the RPA on a reaction (on r2SCAN's orbitals) gives OsSbS in P21/c an energy given off on taking up O2 by the RPA of 4.33 eV per molecule.
the RPA on a reaction (on r2SCAN's orbitals, with some energies from r2SCAN) predicts that Na4CdP2 in R-3m (remark: with the correction of another form of a product) has an energy given off on taking up O2 by the RPA of 8.71 eV per molecule.
the RPA on a reaction (on r2SCAN's orbitals) gives Cd4TeSeS2 in I-4 (reaction: uptake_O2) an energy given off on taking up O2 by the RPA of 3.78 eV per molecule.
the RPA on a reaction (on r2SCAN's orbitals) predicts that beta-zinc diphosphide in P21/c has an energy given off on taking up O2 by the RPA of 6.35 eV per molecule.
the RPA on a reaction (on r2SCAN's orbitals, with some energies from r2SCAN) gives ScAsTe in Pnma (remark: with the correction of another form of a product) an energy given off on taking up O2 by the RPA of 9.13 eV per molecule.
the RPA on a reaction (on r2SCAN's orbitals) gives magnesium tin nitride (MgSnN2) in Pna21 an energy given off on taking up O2 by the RPA of 8.20 eV per molecule.
the RPA on a reaction (on r2SCAN's orbitals) predicts that CoSbS in P213 has an energy given off on taking up O2 by the RPA of 4.19 eV per molecule.
the RPA on a reaction (on r2SCAN's orbitals) gives RhAs2 in P21/c an energy given off on taking up O2 by the RPA of 3.58 eV per molecule.